Calculated properties

## hydroxylated monoclinic HfO2(001), with 7.6 bridging OH per nm², surface Hf atom (bonded to 6 O, and to N of the adsorbate; 0.9 Å below the adsorbate-free surface's top heavy atom) beside the adsorbed product of the step O-H* + Hf(NMe2)4 → O-Hf(NMe2)3* + HNMe2, coverage 0.95 per nm²
r²SCAN+rVV10 results
remark: the product may have lower forms
distance from Hf to its nearest bonded O neighbour: 2.01 angstrom
longest Hf–O bond: 2.44 angstrom
Hf–N(ads) bond length: 2.44 angstrom